- C9H7NaO7 in P-1, holes: r²SCAN + spin-orbit coupling Seebeck coefficient α for a doping density of 1e+18/cm³ at 900 K 740 uV/K, Seebeck coefficient α for a doping density of 1e+19/cm³ at 900 K 541 uV/K, Seebeck coefficient α for a doping density of 1e+20/cm³ at 900 K 342 uV/K, Seebeck coefficient α for a doping density of 1e+21/cm³ at 900 K 137 uV/K
- CuBe2GaSe4 in I-42m, holes in the valence band: HSE06 + spin-orbit coupling Seebeck coefficient α for a doping density of 1e+18/cm³ at 900 K 686 uV/K, Seebeck coefficient α for a doping density of 1e+19/cm³ at 900 K 488 uV/K, Seebeck coefficient α for a doping density of 1e+20/cm³ at 900 K 299 uV/K, Seebeck coefficient α for a doping density of 1e+21/cm³ at 900 K 146 uV/K
- B20 RuGe, holes in the valence band: r²SCAN + spin-orbit coupling (remark: The undoped crystal's own electrons and holes change the coefficient by 10 μV/K or more up to 10²⁰ per cm³ at 300 K, up to 10²¹ at 600 K and up to 10²¹ at 900 K, and the second set's often at heavier doping and lower temperature too. Those values, of which some even have their sign reversed, hang on the gap, and on giving electrons and holes the same relaxation time. HSE06 gives these bands a gap of 0.52 eV) Seebeck coefficient α for a doping density of 1e+18/cm³ at 900 K -12 uV/K, Seebeck coefficient α for a doping density of 1e+19/cm³ at 900 K -11 uV/K, Seebeck coefficient α for a doping density of 1e+20/cm³ at 900 K -2 uV/K, Seebeck coefficient α for a doping density of 1e+21/cm³ at 900 K 74 uV/K
- half-Heusler TbNiSb, conduction-band electrons: r²SCAN + spin-orbit coupling (remark: The undoped crystal's own electrons and holes change the coefficient by 10 μV/K or more up to 10¹⁹ per cm³ at 600 K and up to 10²⁰ at 900 K, and the second set's often at heavier doping and lower temperature too. Those values, of which some even have their sign reversed, hang on the gap, and on giving electrons and holes the same relaxation time. In the DFT code and without spin-orbit coupling, HSE06 gives these bands a gap of 0.47 eV) Seebeck coefficient α for a doping density of 1e+18/cm³ at 900 K 11 uV/K, Seebeck coefficient α for a doping density of 1e+19/cm³ at 900 K -88 uV/K, Seebeck coefficient α for a doping density of 1e+20/cm³ at 900 K -308 uV/K, Seebeck coefficient α for a doping density of 1e+21/cm³ at 900 K -148 uV/K
- Sr6TiO8 in Fm-3m, electrons: r²SCAN + spin-orbit coupling Seebeck coefficient α for a doping density of 1e+18/cm³ at 900 K -808 uV/K, Seebeck coefficient α for a doping density of 1e+19/cm³ at 900 K -609 uV/K, Seebeck coefficient α for a doping density of 1e+20/cm³ at 900 K -411 uV/K, Seebeck coefficient α for a doping density of 1e+21/cm³ at 900 K -218 uV/K
- KAuF4 in I4/mcm, holes in the valence band: HSE06 + spin-orbit coupling (remark: The holes are so heavy that they may hop rather than move in bands, which the calculation assumes) Seebeck coefficient α for a doping density of 1e+18/cm³ at 900 K 855 uV/K, Seebeck coefficient α for a doping density of 1e+19/cm³ at 900 K 657 uV/K, Seebeck coefficient α for a doping density of 1e+20/cm³ at 900 K 458 uV/K, Seebeck coefficient α for a doping density of 1e+21/cm³ at 900 K 256 uV/K
- Li2O2 in P-6m2, conduction-band electrons: HSE06 + spin-orbit coupling Seebeck coefficient α for a doping density of 1e+18/cm³ at 900 K -710 uV/K, Seebeck coefficient α for a doping density of 1e+19/cm³ at 900 K -512 uV/K, Seebeck coefficient α for a doping density of 1e+20/cm³ at 900 K -318 uV/K, Seebeck coefficient α for a doping density of 1e+21/cm³ at 900 K -151 uV/K
- SiNF in Pmn21, holes in the valence band: r²SCAN + spin-orbit coupling Seebeck coefficient α for a doping density of 1e+18/cm³ at 900 K 759 uV/K, Seebeck coefficient α for a doping density of 1e+19/cm³ at 900 K 561 uV/K, Seebeck coefficient α for a doping density of 1e+20/cm³ at 900 K 364 uV/K, Seebeck coefficient α for a doping density of 1e+21/cm³ at 900 K 180 uV/K
- BaAlNbO5 in C2/c, holes: HSE06 + spin-orbit coupling Seebeck coefficient α for a doping density of 1e+18/cm³ at 900 K 820 uV/K, Seebeck coefficient α for a doping density of 1e+19/cm³ at 900 K 622 uV/K, Seebeck coefficient α for a doping density of 1e+20/cm³ at 900 K 424 uV/K, Seebeck coefficient α for a doping density of 1e+21/cm³ at 900 K 227 uV/K
- Li2P2S6 in C2/m, conduction-band electrons: HSE06 + spin-orbit coupling Seebeck coefficient α for a doping density of 1e+18/cm³ at 900 K -717 uV/K, Seebeck coefficient α for a doping density of 1e+19/cm³ at 900 K -519 uV/K, Seebeck coefficient α for a doping density of 1e+20/cm³ at 900 K -323 uV/K, Seebeck coefficient α for a doping density of 1e+21/cm³ at 900 K -140 uV/K
- Dy2O2(SO4) in C2/c, holes: HSE Seebeck coefficient α for a doping density of 1e+18/cm³ at 900 K 846 uV/K, Seebeck coefficient α for a doping density of 1e+19/cm³ at 900 K 648 uV/K, Seebeck coefficient α for a doping density of 1e+20/cm³ at 900 K 449 uV/K, Seebeck coefficient α for a doping density of 1e+21/cm³ at 900 K 249 uV/K
- Sr4Hf3TiO12 in P-1, conduction-band electrons: HSE06 + spin-orbit coupling Seebeck coefficient α for a doping density of 1e+18/cm³ at 900 K -639 uV/K, Seebeck coefficient α for a doping density of 1e+19/cm³ at 900 K -441 uV/K, Seebeck coefficient α for a doping density of 1e+20/cm³ at 900 K -244 uV/K, Seebeck coefficient α for a doping density of 1e+21/cm³ at 900 K -83 uV/K
- Ge2OF5 in C2/m, electrons: HSE06 + spin-orbit coupling Seebeck coefficient α for a doping density of 1e+18/cm³ at 900 K -564 uV/K, Seebeck coefficient α for a doping density of 1e+19/cm³ at 900 K -366 uV/K, Seebeck coefficient α for a doping density of 1e+20/cm³ at 900 K -180 uV/K
- half-Heusler YPtSb, holes in the valence band: r²SCAN + spin-orbit coupling (remark: The undoped crystal's own electrons and holes change the coefficient by 10 μV/K or more up to 10¹⁸ per cm³ at 600 K and up to 10¹⁹ at 900 K, and the second set's often at heavier doping and lower temperature too. Those values hang on the gap, and on giving electrons and holes the same relaxation time. HSE06 gives these bands a gap of 0.58 eV) Seebeck coefficient α for a doping density of 1e+18/cm³ at 900 K 76 uV/K, Seebeck coefficient α for a doping density of 1e+19/cm³ at 900 K 209 uV/K, Seebeck coefficient α for a doping density of 1e+20/cm³ at 900 K 152 uV/K
- Ag2Mg2TeO6 in C2/m, conduction-band electrons: r²SCAN + spin-orbit coupling Seebeck coefficient α for a doping density of 1e+18/cm³ at 900 K -559 uV/K, Seebeck coefficient α for a doping density of 1e+19/cm³ at 900 K -362 uV/K, Seebeck coefficient α for a doping density of 1e+20/cm³ at 900 K -176 uV/K
- Y4Al4O11 in Pm, conduction-band electrons: r²SCAN + spin-orbit coupling Seebeck coefficient α for a doping density of 1e+18/cm³ at 900 K -740 uV/K, Seebeck coefficient α for a doping density of 1e+19/cm³ at 900 K -541 uV/K, Seebeck coefficient α for a doping density of 1e+20/cm³ at 900 K -344 uV/K, Seebeck coefficient α for a doping density of 1e+21/cm³ at 900 K -153 uV/K
- PbZr3O8 in I-42m, holes: r²SCAN + spin-orbit coupling Seebeck coefficient α for a doping density of 1e+18/cm³ at 900 K 907 uV/K, Seebeck coefficient α for a doping density of 1e+19/cm³ at 900 K 709 uV/K, Seebeck coefficient α for a doping density of 1e+20/cm³ at 900 K 511 uV/K, Seebeck coefficient α for a doping density of 1e+21/cm³ at 900 K 314 uV/K
- Mg4ZnO5 in C2/m, holes in the valence band: HSE06 + spin-orbit coupling Seebeck coefficient α for a doping density of 1e+18/cm³ at 900 K 839 uV/K, Seebeck coefficient α for a doping density of 1e+19/cm³ at 900 K 641 uV/K, Seebeck coefficient α for a doping density of 1e+20/cm³ at 900 K 443 uV/K, Seebeck coefficient α for a doping density of 1e+21/cm³ at 900 K 248 uV/K
- BiAlO3 in Pmc21, holes in the valence band: r²SCAN + spin-orbit coupling Seebeck coefficient α for a doping density of 1e+18/cm³ at 900 K 678 uV/K, Seebeck coefficient α for a doping density of 1e+19/cm³ at 900 K 481 uV/K, Seebeck coefficient α for a doping density of 1e+20/cm³ at 900 K 295 uV/K, Seebeck coefficient α for a doping density of 1e+21/cm³ at 900 K 164 uV/K
- CaZn2F6 in P-31m, holes: r²SCAN + spin-orbit coupling (remark: The holes are so heavy that they may hop rather than move in bands, which the calculation assumes) Seebeck coefficient α for a doping density of 1e+18/cm³ at 900 K 874 uV/K, Seebeck coefficient α for a doping density of 1e+19/cm³ at 900 K 675 uV/K, Seebeck coefficient α for a doping density of 1e+20/cm³ at 900 K 477 uV/K, Seebeck coefficient α for a doping density of 1e+21/cm³ at 900 K 278 uV/K
- CuTaF6 in R-3, holes: r²SCAN + spin-orbit coupling (remark: The undoped crystal's own electrons and holes change the coefficient by 10 μV/K or more up to 10¹⁹ per cm³ at 900 K, and the second set's often at heavier doping and lower temperature too. Those values hang on the gap, and on giving electrons and holes the same relaxation time. r2SCAN usually makes a gap too narrow. HSE06 gives these bands a gap of 2.69 eV; The holes are so heavy that they may hop rather than move in bands, which the calculation assumes) Seebeck coefficient α for a doping density of 1e+18/cm³ at 900 K 314 uV/K, Seebeck coefficient α for a doping density of 1e+19/cm³ at 900 K 611 uV/K, Seebeck coefficient α for a doping density of 1e+20/cm³ at 900 K 503 uV/K, Seebeck coefficient α for a doping density of 1e+21/cm³ at 900 K 304 uV/K
- In2TeS2 in I41md, electrons: r²SCAN + spin-orbit coupling Seebeck coefficient α for a doping density of 1e+18/cm³ at 900 K -470 uV/K, Seebeck coefficient α for a doping density of 1e+19/cm³ at 900 K -276 uV/K, Seebeck coefficient α for a doping density of 1e+20/cm³ at 900 K -121 uV/K
- AlSiP in P3m1, holes in the valence band: HSE06 + spin-orbit coupling Seebeck coefficient α for a doping density of 1e+18/cm³ at 900 K 675 uV/K, Seebeck coefficient α for a doping density of 1e+19/cm³ at 900 K 477 uV/K, Seebeck coefficient α for a doping density of 1e+20/cm³ at 900 K 283 uV/K, Seebeck coefficient α for a doping density of 1e+21/cm³ at 900 K 115 uV/K
- Au2S in Pn-3m, conduction-band electrons: r²SCAN + spin-orbit coupling Seebeck coefficient α for a doping density of 1e+18/cm³ at 900 K -653 uV/K, Seebeck coefficient α for a doping density of 1e+19/cm³ at 900 K -456 uV/K, Seebeck coefficient α for a doping density of 1e+20/cm³ at 900 K -270 uV/K, Seebeck coefficient α for a doping density of 1e+21/cm³ at 900 K -115 uV/K